Simulation summary

## LaY3Si4 (space group Amm2), Amm2 order with 50% unlike pairs
PBEsol results
N(E) within ~0.4 eV of EF: 0.642 states/eV per atom
energy relative to the Amm2 ordering with 39% unlike pairs: -17.77 meV/atom

## BaRuO4 (space group I41/amd)
SevenNet-l3i5 (machine-learned potential) results
V/N: 20 Å^3/atom

## MgZn5Se2Te4 (space group P3m1), +1.2% biaxial strain in the (0001) plane
HSE06 results
lattice constant a: 4.316 Å
unit-cell parameter c: 20.96 Å
volumetric mass density: 5.007 g/cm³
average nearest-neighbour interatomic distance: 2.594 Å
minimum distance from Se to its nearest neighbors: 2.474 Å
longest center-to-vertex distance in the Se coordination polyhedron: 2.588 Å

## Be4Mg2SeTe5 (space group Cm), at 3 GPa
LAK results
remark: doubtful
electron effective mass: 0.39 mₑ

## MnIr2Ge (space group Fm-3m)
LDA (VWN) results
total magnetic moment per atom: 1.2 μB per atom

## Ba3Ta2CrO9 (space group P-3m1), -2% uniaxial strain along [0001]
r2SCAN results
V/N: 13 Å^3/atom

## Rb2YBiS4 (space group P2/m)
HSE06 results
E_form: -1.4 eV atom⁻¹

## Sn3Si2GeN8 (space group Cm), at 2.5 GPa
r2SCAN results
lattice constant a: 10.33 Å
b-axis length: 6.036 Å
unit-cell parameter c: 5.968 Å
volumetric mass density: 6.518 g/cm³
average nearest-neighbour interatomic distance: 1.905 Å
minimum distance from Ge to its nearest neighbors: 1.918 Å